Relaxed structures from a DFT study of these cases:
- an N dangling bond (backed by two Ga and one Al) with added F near the interface of Al2O3 on Al0.25Ga0.75N(0001)
- an N dangling bond (backed by two Ga and one Al) near the interface of Al2O3 on Al0.25Ga0.75N(0001)

They can include metastable forms and reference structures, such as a clean host or a free molecule. Learned potentials proposed many of the starting structures, and made any amorphous part.

A periodic cell (Al71FGa56H3N75O79, charge -2), relaxed in HSE06:
285
Lattice="11.4785 0 0 -0.4415 11.47 0 -0.3357 -0.4538 23.5157" pbc="T T T"
N 3.495 0.895 0.048
N 5.581 3.183 0.071
N 2.536 3.996 0.135
N 10.948 4.787 0.125
N 7.862 5.501 0.083
N 0.799 10.139 0.107
N 0.356 1.699 0.235
N 8.722 2.403 0.169
N 6.932 8.602 0.205
N 6.539 0.17 0.332
N 4.766 6.264 0.284
N 10.036 7.866 0.318
N 3.942 9.362 0.275
N 9.12 10.934 0.344
Al 5.178 1.464 0.744
Ga 7.349 3.733 0.699
Ga 2.189 2.186 0.754
Ga 10.471 3.017 0.772
Ga 4.328 4.47 0.798
Ga 1.214 5.253 0.838
Ga 9.589 6.016 0.812
Ga 6.55 6.764 0.801
Al 3.434 7.553 0.773
Ga 2.581 10.63 0.794
Al 8.279 0.724 0.893
N 1.667 7.065 0.902
Ga 0.343 8.371 0.882
Ga 8.665 9.098 0.912
Al 5.652 9.835 0.862
Ga 10.953 11.363 0.853
N 5.173 1.397 2.695
N 2.156 2.154 2.729
N 10.495 2.968 2.727
N 7.399 3.731 2.707
N 8.236 0.689 2.775
N 4.315 4.485 2.764
N 1.216 5.193 2.822
N 9.622 6.023 2.777
N 6.554 6.801 2.764
N 3.504 7.593 2.758
N 8.711 9.105 2.832
N 5.67 9.909 2.758
N 2.551 10.672 2.756
N 10.935 11.402 2.788
N 0.315 8.396 2.857
Al 1.685 7.053 3.014
Al 6.501 0.185 3.346
Ga 5.638 3.199 3.332
Al 3.445 0.926 3.354
Ga 0.36 1.718 3.372
Ga 8.727 2.477 3.364
Ga 2.552 3.96 3.378
Ga 10.942 4.74 3.406
Ga 7.846 5.509 3.366
Ga 4.767 6.297 3.351
Ga 10.055 7.824 3.408
Ga 6.945 8.586 3.409
Ga 3.881 9.362 3.353
Ga 0.8 10.141 3.428
Ga 9.157 10.895 3.405
N 1.662 7.037 5.192
N 6.521 0.18 5.256
N 3.406 0.901 5.277
N 0.309 1.728 5.336
N 8.781 2.474 5.332
N 5.649 3.21 5.298
N 2.553 3.966 5.334
N 7.812 5.542 5.33
N 4.803 6.308 5.328
N 3.842 9.398 5.319
N 10.913 4.704 5.371
N 10.019 7.837 5.362
N 6.985 8.566 5.372
N 0.825 10.145 5.377
N 9.168 10.841 5.365
Ga 8.281 0.681 5.931
Ga 5.176 1.429 5.907
Ga 7.415 3.735 5.922
Ga 4.324 4.509 5.893
Ga 1.23 5.286 5.896
Ga 9.602 6.028 5.931
Al 6.527 6.806 5.91
Ga 3.399 7.572 5.856
Ga 0.368 8.307 5.882
Al 8.73 9.086 5.94
Ga 5.626 9.866 5.917
Al 2.554 10.632 5.931
Ga 11.386 -0.078 5.971
Ga 2.095 2.193 5.957
Al 10.502 2.961 5.959
N 4.272 4.493 7.842
N 6.533 6.807 7.806
N 3.428 7.62 7.849
N 8.747 9.101 7.84
N 2.567 10.608 7.837
N -0.064 -0.051 7.933
N 8.279 0.706 7.897
N 5.158 1.443 7.865
N 2.054 2.222 7.939
N 10.495 2.901 7.874
N 7.435 3.699 7.882
N 1.25 5.227 7.914
N 9.613 6.01 7.877
N 0.348 8.312 7.867
N 5.585 9.876 7.873
Ga 5.623 3.235 8.44
Ga 4.749 6.303 8.399
Ga 6.957 8.617 8.439
Ga 6.496 0.188 8.506
Ga 3.393 0.919 8.513
Al 0.327 1.686 8.546
Al 8.745 2.449 8.462
Al 2.566 3.973 8.464
Ga 10.914 4.721 8.492
Ga 7.838 5.523 8.468
Ga 1.678 7.052 8.481
Ga 10.063 7.794 8.491
Al 3.853 9.369 8.456
Ga 0.806 10.085 8.518
Ga 9.19 10.885 8.501
N 8.77 2.469 10.347
N 4.763 6.275 10.328
N 5.596 3.265 10.38
N 2.647 3.976 10.383
N 7.804 5.533 10.419
N 10.058 7.756 10.446
N 6.93 8.696 10.378
N 3.849 9.407 10.361
N 6.456 0.201 10.473
N 3.362 0.886 10.486
N 0.299 1.676 10.498
N 10.873 4.696 10.472
N 1.689 7.026 10.469
N 0.845 10.037 10.492
N 9.207 10.878 10.45
Ga 7.395 3.714 10.915
Ga 1.232 5.199 10.875
Ga 5.117 1.508 11.03
Al 10.454 2.931 11.035
Al 4.375 4.559 10.979
Ga 6.495 6.863 10.955
Ga 3.488 7.591 10.962
Ga 8.742 9.098 10.995
Al 5.583 9.902 10.992
Ga 8.278 0.685 11.053
Ga 2.08 2.229 11.062
Ga 0.336 8.249 11.133
Al 2.546 10.592 11.101
Ga -0.064 -0.193 11.173
Ga 9.535 6.007 11.165
H 8.324 0.72 12.592
O 7.316 3.35 12.744
O 4.72 4.75 12.749
O 1.168 4.986 12.706
O 6.59 7.337 12.721
O 5.31 9.9 12.733
O 4.726 2.007 12.849
O 3.866 7.47 12.768
O 9.058 8.937 12.814
O 10.397 2.968 12.859
O 2.574 10.766 12.899
O 1.871 2.424 12.984
O 8.997 6.094 12.998
O 0.23 7.857 13.037
O -0.255 10.704 12.975
Al 5.674 3.369 13.629
Al 8.15 7.625 13.559
Al 8.742 2.829 13.731
Al 0.501 3.568 13.66
Al 5.312 8.285 13.698
Al 3.981 6.032 13.794
Al 0.835 6.36 13.776
Al 4.139 10.724 13.848
Al 10.561 9.169 13.941
Al 3.311 2.146 13.988
Al 1.121 11.133 14.175
O 8.675 1.262 14.61
O -0.363 5.321 14.567
O 2.401 6.164 14.649
O 6.954 8.554 14.743
O 5.537 0.383 14.823
O 4.144 3.508 14.846
Al 9.331 5.684 14.794
O 5.097 6.77 14.902
O 4.227 9.292 14.876
O 3.096 0.657 14.979
O 0.423 0.785 15.038
O 9.003 3.935 15.024
O 9.585 7.587 14.968
O 6.679 2.894 15.081
O 0.725 9.631 15.107
O 9.461 10.182 15.093
Al 10.154 0.431 15.244
Al 7.038 1.07 15.439
O 0.846 3.332 15.384
O 7.506 5.84 15.513
Al 8.002 9.523 15.832
Al 6.498 7.228 16.009
Al 7.491 4.128 16.175
Al -0.122 4.72 16.316
Al 4.515 0.728 16.374
Al 2.349 6.334 16.429
O 7.272 10.994 16.404
Al 0.541 1.908 16.541
Al 4.354 3.84 16.593
Al 4.012 9.015 16.575
O 9.745 5.651 16.745
O 2.485 8.092 16.72
O 10.294 1.265 16.761
Al 0.96 9.102 16.762
O 0.728 6.124 16.861
Al 9.621 7.43 16.916
O 6.158 1.315 17.037
O 7.969 8.148 16.954
O 3.824 2.241 17.139
O 5.933 4.403 17.228
O 5.293 7.931 17.215
O 3.263 5.088 17.262
O 10.759 8.774 17.256
O 3.956 10.643 17.309
O -0.214 3.383 17.527
O 8.491 3.688 17.647
Al 7.165 0.266 17.935
O 1.486 1.284 17.945
Al 9.615 2.374 17.94
O 1.521 9.813 18.336
O 8.486 1.098 18.643
Al 9.07 5.218 18.556
Al 3.318 2.231 18.842
O 9.67 7.01 18.789
Al 10.294 9.246 18.931
Al 5.067 7.583 18.961
Al 1.525 -0.061 19.102
Al 5.88 4.56 19.07
O 5.904 10.697 19.102
O 2.1 3.55 19.156
O 3.712 8.709 19.242
O 8.688 10.021 19.176
O -0.63 10.93 19.208
Al 0.285 3.346 19.325
Al 2.937 5.181 19.264
O 4.642 5.918 19.252
Al 4.08 10.538 19.271
O 3.389 0.504 19.45
O 1.704 6.533 19.376
O 10.555 2.053 19.466
O 4.806 3.182 19.514
O 10.651 4.807 19.457
Al 1.877 8.369 19.5
Al 9.839 0.396 19.573
O 7.527 5.091 19.577
Al -0.204 6.534 19.657
O 6.538 8.004 19.746
Al 7.124 9.592 19.717
O 0.048 8.332 19.819
O 1.515 -0.165 21.056
O 3.15 4.846 21.101
O 6.701 2.06 21.244
O 0.552 3.517 21.209
O 1.942 8.884 21.213
O 3.963 10.491 21.203
O 9.271 0.536 21.293
O 3.427 2.168 21.425
Al 5.208 2.923 21.442
O 5.76 4.741 21.436
O 10.785 6.26 21.425
O 8.935 3.772 21.482
Al 7.566 5.056 21.527
O 7.279 9.661 21.483
Al 3.192 0.359 21.583
O 8.042 6.851 21.601
O 4.927 7.6 21.563
O 10.07 9.238 21.619
Al 10.598 4.457 21.733
Al 0.448 9.697 21.704
Al 8.317 2.061 21.791
Al 2.242 3.505 21.774
Al 6.654 7.992 21.77
Al 4.331 5.9 21.924
Al 3.571 8.794 21.916
Al 9.66 7.468 22.008
Al 8.76 10.407 22.043
F 2.805 6.958 22.276
H 0.029 1.218 22.731
H 6.212 -0.308 22.824
